First-principles data

Task: estimate the r2SCAN + T-matrix and Boltzmann transport result for As on Sb's site in AlSb (F-43m) (neutral, 1e20 defects/cm³) (remark: this method missed its lab check).
Answer: mean phonon-defect scattering rate from the force-constant change alone (0.5 THz) 0.0026 ns⁻¹, mean phonon-defect scattering rate from the force-constant change alone (1 THz) 0.065 ns⁻¹, mean phonon-defect scattering rate from the force-constant change alone (1.5 THz) 0.93 ns⁻¹, mean phonon-defect scattering rate from the force-constant change alone (2 THz) 7.5 ns⁻¹ and mean phonon-defect scattering rate from the force-constant change alone (3 THz) 18 ns⁻¹

Q: What does RPBE//rev-vdW-DF2 give for the reaction CCHCHCHCO* → CCHCHCHC* + O* on Ni(111) (remark: not checked against measurements)?
A: The reaction energy (each species adsorbed separately) is -0.84 eV.

Task: estimate the ωB97X-D3(BJ) result for gaseous pyrazine.
Answer: Hirshfeld charge on each CH group 0.09 e and Hirshfeld charge on each N atom -0.17 e

Task: estimate the PBEsol ΔSCF on r2SCAN+rVV10 geometries result for a C atom (bonded to 2 H, C and Al, and to Hf of the surface) of intact adsorbed AlEt3 on hydroxylated monoclinic HfO2(-111), with 2.3 terminal OH and 2.3 bridging OH per nm² (coverage 0.76 per nm²) (remark: not checked against measurements; a bond of the surface opens).
Answer: core-level C 1s binding-energy shift (relative to C bonded to 2 H, C and Al in gaseous AlEt3) -0.72 eV

Q: What does ωB97M-V//ωB97X-D3(BJ) give for gaseous P(OEt)⁻ (anion of: ethoxophosphorus)?
A: The ground-state spin multiplicity is 2.

Q: What does r2SCAN ΔSCF on r2SCAN+rVV10 geometries give for a Si atom (bonded to 3 H and N; one of 2 alike) of intact adsorbed trisilylamine on clean (100)-oriented MgO surface (surface coverage 0.71 nm⁻²) (remark: its lab check passed, but had no case like this; at best metastable, as a reacted form is lower)?
A: The core-level Si 2p3/2 binding energy (from the vacuum level of the adsorbate-free surface, calibrated to one measured line) is 105.60 eV.

Task: estimate the HSE06 ΔSCF on r2SCAN+rVV10 geometries result for a Xe atom (no bond to the surface) of reacted XeF2 (split into Xe (with no bond to the surface), F (with no bond to the surface) and F (on Si)) on (0001) surface of β-Si3N4 with NH2 and NH coverages of 6.0 and 6.0 nm⁻² (surface coverage 0.67 nm⁻²) (remark: not checked against measurements; other products may be lower).
Answer: core-level Xe 3d5/2 binding-energy shift (relative to Xe bonded to 2 F in gaseous XeF2) -5.59 eV

Q: What does hybrid DFT (HSE06) give for the W-vacancy defect in a free-standing WS2 monolayer (2H, tensile strain ε_xx = ε_yy = 2%) (remark: the spin is unsure; such sites, shapes and spins missed their lab check)?
A: The net spin moment (charge -2) is 2 μB.

Q: What does ωB97X-D3(BJ) give for gaseous AlF(OH) (name: fluoro(hydroxo)aluminium)?
A: The zero-point energy is 0.420 eV.

Q: What does r2SCAN+rVV10 give for BF3 adsorbate on a hydroxylated TiO2(001) anatase surface with a terminal OH coverage of 4.7 per nm² (adsorbed as the whole molecule, 0.78 per square nanometre) (remark: the real surface's reconstruction is left out)?
A: The net Bader charge on the adsorbate is -0.06 e and the vacuum level shift on adsorption is 0.70 eV.

Q: What does PBE0-D3(BJ) give for gaseous Mg(EtCp)2?
A: The dipole moment is 0.65 D, the HOMO energy is -6.04 eV, the calculated HOMO-LUMO gap is 5.79 eV, the zero-point energy is 735.8 kJ/mol, the standard entropy at 298 K is 509 J/(mol K) and the harmonic wavenumber of the strongest infrared band is 776 cm-1.

Task: estimate the scalar-relativistic r2SCAN result for the isolated neutral Ge–As diatomic system (ΔE = E_pair − ΣE_atom, lowest electronic state identified) (remark: not checked against measurements).
Answer: interaction energy (0.25 Å apart) 10705.6 eV, interaction energy (0.3 Å apart) 7013.6 eV, interaction energy (0.35 Å apart) 4632.9 eV, interaction energy (0.4 Å apart) 3202.0 eV, interaction energy (0.45 Å apart) 2299.1 eV and interaction energy (0.5 Å apart) 1674.1 eV

Task: estimate the rev-vdW-DF2//r2SCAN+rVV10 result for WOCl4 adsorbed on bare TiN(100) (1.16 nm² cell) (remark: not checked against measurements).
Answer: molecular adsorption energy (negative if bound) -4.44 eV

Task: estimate the RPBE//rev-vdW-DF2 result for SiHCl2 adsorbed on Si-terminated PtSi(011) (axes b < a < c) precovered with 5.1 F per nm² (cell cross-section 1.58 nm^2) (remark: the same calculation in rev-vdW-DF2 missed its lab check on clean surfaces).
Answer: formation energy (against HCl(g), SiH4(g) and H2(g)) -0.85 eV and change in adsorption energy from the clean surface (positive if weaker) 1.07 eV

Task: estimate the transition-state theory with Eckart tunneling on CCSD(T)//ωB97X-D3(BJ) result for the gas-phase reaction between MoO2Cl2 and SiF2 yielding the insertion product MoO2(SiClF2)Cl (remark: the same calculation in ωB97M-V missed its lab check on rates; a lower saddle may exist; may be far slower at low pressure; its basis overbinds saddles with such heavy atoms, so the barrier is probably too low).
Answer: log10 of the rate constant in cm³ molecule⁻¹ s⁻¹ (100 °C, high-pressure limit) -15.4, log10 of the rate constant in cm³ molecule⁻¹ s⁻¹ (200 °C, high-pressure limit) -15.2, log10 of the rate constant in cm³ molecule⁻¹ s⁻¹ (300 °C, high-pressure limit) -15.1 and log10 of the rate constant in cm³ molecule⁻¹ s⁻¹ (400 °C, high-pressure limit) -15.0

Task: estimate the HSE06 ΔSCF on r2SCAN geometries result for Sn on Ga's site next to a vacancy of O in β-Ga2O3 (C2/m) (charge +1, on the O site with 3 Ga at 1.84 to 1.94 Å and the Ga site with 4 O at 1.84 to 1.87 Å, atom: O with 2 Ga at 1.84 to 1.94 Å and 1 Sn at 2.05 Å, 2.0 Å from the defect) (remark: such values missed their lab check).
Answer: core-level O 1s binding-energy shift (relative to the same site in the perfect crystal) -0.08 eV and core-level O 1s binding-energy shift (relative to the mean over O's sites in the perfect crystal) 0.05 eV

Task: estimate the DFT (r2SCAN) result for an In atom (bonded to 6 O; to 5 O without the defect; 2.58 Å from the defect) at interstitial H (charge +1; as a hydroxyl; nearest metals Zn at 2.4 Å, In at 2.6 Å, In at 2.6 Å, Ga at 2.9 Å and Ga at 3.0 Å) in a-InGaZnO (In:Ga:Zn = 1:2:1) (remark: such values missed their lab check, which had only other elements; a learned potential made the glass).
Answer: quadrupole coupling C_Q of ¹¹⁵In -190 MHz and field-gradient asymmetry η 0.88

Task: estimate the HSE06-D3(BJ)//r2SCAN+rVV10 result for the reaction Mg(NMe2)* + F* + HNMe2(g) → Mg(NMe2)2* + HF(g) at a top Mg atom (originally bonded to 5 F) on MgF2(110) (1.58 nm² cell) (remark: not checked against measurements; a state may be metastable).
Answer: reaction energy of the ligand's uptake 2.67 eV

Q: What does PBE0-D3(BJ)//ωB97X-D3(BJ) give for the gas-phase dissociative electron attachment e⁻ + SiMe3(NCO) → SiMe3⁻ + NCO (remark: not checked against measurements)?
A: The thermochemical threshold energy at 0 K is 4.52 eV.

Q: What does r2SCAN-D4//ωB97X-D3(BJ) give for dissociative electron attachment to gas-phase TiF2Cl2 yielding F⁻ and TiFCl2 (remark: not checked against measurements)?
A: The thermochemical threshold energy at 0 K is 2.54 eV.

Q: What does ωB97M-V//ωB97X-D3(BJ) give for gaseous PdO(OH) (name: hydroxooxopalladium)?
A: The change in the anion's energy on relaxing from the neutral's geometry is -0.08 eV.

Q: What does DFT-PBEsol give for antipolar orthorhombic ZrO2 (Pbca) with 6.25 cat.% Gd, 3.12 cat.% Si and charge-compensating oxygen vacancies (1.56% of O sites) (stress-free, Zr29Gd2SiO63 SQS supercell, one configuration) (remark: not checked against measurements)?
A: The shortest edge of the pseudocubic cell is 5.048 Å, the middle edge of the pseudocubic cell is 5.098 Å and the longest edge of the pseudocubic cell is 5.247 Å.

Task: estimate the hybrid DFT (HSE06) result for a Si atom (bonded to 3 N at 1.69 to 1.97 Å and 1 Si at 2.32 Å; at the interface) in a stack of Si3N4-on-silicon system with (001) substrate orientation (remark: one small model of the interface).
Answer: intrinsic-atomic-orbital (IAO) charge of Si (ground state) 1.08 e

Task: estimate the r2SCAN-D4//ωB97X-D3(BJ) result for the gas-phase dissociative electron attachment e⁻ + AlF2Br → AlFBr + F⁻ (remark: not checked against measurements).
Answer: thermochemical threshold energy at 0 K 3.15 eV

Task: estimate the r2SCAN+rVV10 result for HfI4 adsorbed on a full inhibitor layer of aniline (bound by aniline → C6H6N* + ½ H2; 1.9 per nm²), less one molecule per cell, on bare Ru(0001) surface (simulation cell cross-section 1.57 nm²) (remark: not checked against measurements).
Answer: molecular adsorption energy (negative if bound) -5.26 eV

Task: estimate the r2SCAN+rVV10 result for a slab model of the tetragonal Hf0.5Zr0.5O2 (101) surface (P42/nmc, free-standing, 5 cation layers) (indices based on a 3.6 × 3.6 × 5.2 Å unit cell, alternating Hf/Zr layers, 2 substitution(s) of 2 F for one O per 45 Å² on each side) (remark: not checked against measurements; the k-mesh can miss a band edge).
Answer: electron affinity (from the bulk band edge, face with the higher vacuum level) 4.36 eV and electron affinity (from the bulk band edge, face with the lower vacuum level) 4.32 eV

Q: What does G0W0@r2SCAN + r2SCAN relaxation energies give for interstitial C in CaF2 (Fm-3m) (remark: a lower state may be missing; the host's gap may be too narrow; a doubtful quasiparticle; not converged with the cell's size; not checked against measurements)?
A: The transition level above valence band (+2/+1) is 5.17 eV.

Q: What does r2SCAN + T-matrix and Boltzmann transport give for a tungsten substitutional (W_Si) in Si (silicon) (neutral charge state, spin moment 2 μ_B, defect density 1×10²⁰ cm⁻³) (remark: this method missed its lab check; leaves out scattering by the defect's spin or reorientation)?
A: The lattice thermal conductivity at 200 K is 72.2 W/(m K), the lattice thermal conductivity at 400 K is 45.8 W/(m K) and the lattice thermal conductivity at 600 K is 34.3 W/(m K).

Q: What does r2SCAN+rVV10//rev-vdW-DF2 give for Al(CH3CH(CH2)CH3)3 adsorbed on Al-terminated θ-CuAl2(001) precovered with 1.6 dmap per nm² (1.83 nm² cell, dmap: 1-dimethylamino-2-propoxide) (remark: the same calculation in rev-vdW-DF2 missed its lab check on clean surfaces; an adsorbed state may be short-lived; only a state on top of the layer, and a chemisorbed one may have been missed; it may split as it lands)?
A: The adsorption energy (negative if bound) is -0.75 eV.

Q: What does PBEsol + Boltzmann transport give for YNi2Si2 (I4/mmm) (remark: the same calculation in r2SCAN missed its lab check)?
A: The phonon-limited resistivity at 673 K (along a) is 45.3 μΩ cm, the phonon-limited resistivity at 673 K (along c) is 25.7 μΩ cm and the phonon-limited resistivity at 673 K (averaged over directions) is 36.1 μΩ cm.

Q: What does ωB97M-V/SMD//B3LYP-D4 with no outer waters give for [VO(OH)3](aq) (tetrahedral, spin multiplicity 1)?
A: The intrinsic atomic orbital charge on V is 1.52 e, the mean intrinsic atomic orbital charge per hydroxide ligand is -0.34 e, the intrinsic atomic orbital charge on the oxo ligand is -0.51 e and the intrinsic atomic orbital charge on the most positive H is 0.428 e.

Task: estimate the harmonic transition-state theory on optB88-vdW//rev-vdW-DF2 result for the elementary reaction Ta(CH3O)2N* + H* → Ta(CH3O)N* + CH3OH* on ε-TaN(10-11) with N termination (remark: the same calculation in rev-vdW-DF2 missed its lab check on barriers; the saddle is only one stage's, and another may be higher; DFT didn't follow the whole path).
Answer: log10 of the forward rate constant in s⁻¹ (200 °C, per site at unit coverages) -13.2, log10 of the forward rate constant in s⁻¹ (300 °C, per site at unit coverages) -8.5, log10 of the forward rate constant in s⁻¹ (400 °C, per site at unit coverages) -5.1 and log10 of the backward rate constant in s⁻¹ (300 °C, per site at unit coverages) 8.9